First-principles data

crystal, symmetry, case, method, remark, total spin magnetic moment of the cell [Bohr magnetons], maximum spin magnetic moment on a single atom [Bohr magnetons]
Be3S2Se2Zn, "Cmm2, No. 35", "As substitutional on S (As_{S}), 1 in 8", PBEsol+D3(BJ), "doubtful: the moment doesn't fit the electron count, so bands are partly filled on this k-mesh", 0.630, 0.126
MgZnSnO4, Imma, "neutral Mg-on-Sn antisite, 28-atom cell", DFT (LDA), "doubtful: the moment doesn't fit the electron count, so bands are partly filled on this k-mesh", 0.983, 0.141
Rb2HfClBr5, I4mm, "S substituting for Br (5-fold site), 1 in 20", DFT-r2SCAN, -, 1, 0.585
Ga2Ti2O7, P21/c, "Zn substituting for Ga, 1 in 8", DFT-PBEsol, doubtful, 0.335, 0.096